Calculated properties

* ordered Hg0.75Zn0.25S0.25Te0.75 [R3m], +1.2% equibiaxial strain in (11-20): HSE calculated band gap 0.44 eV